DFT results

r²SCAN gives an In atom (bonded to 5 O; 3.04 Å from the defect) at interstitial H (charge +1; as a hydroxyl; nearest metals Ga at 2.3 Å, In at 2.7 Å, In at 2.8 Å, Ga at 2.8 Å and In at 3.0 Å) in amorphous InGaZnO4 (remark: not checked against measurements; a learned potential made the glass; without the cell's charged background, about 0.2 eV higher per unit of positive charge; with the core hole its sign may differ) a ΔEB(In 1s, initial state) with respect to the pristine-film In average of 0.34 eV and an initial-state contribution to the In 1s binding energy shift, referenced to the same atom with no defect present of 0.19 eV.